Calculated properties

The (100) surface of In2Te5 (I4/m) (12.0 Å film) was studied in DFT (PBEsol), where its conduction band minimum below the vacuum level equals 4.41 eV.

A (0 0 1)-oriented surface of scheelite lanthanum orthoniobate (film 8.6 angstroms in thickness) was studied in DFT (PBEsol), where its conduction band minimum below the vacuum level equals 2.97 eV.

Within DFT (PBE), the (001) surface of stishovite (SiO2) (P42/mnm) (8.1 Å film) is found to have a conduction band minimum below the vacuum level of 4.41 eV. In experiments on SiO2 (amorphous), the electron affinity is 0.9 eV (300 K, approximate).

Within PBE+D3, a (1 0 0)-oriented surface of wurtzite-derived magnesium germanium nitride (film 5.5 angstroms in thickness) is found to have a conduction band minimum below the vacuum level of 3.35 eV.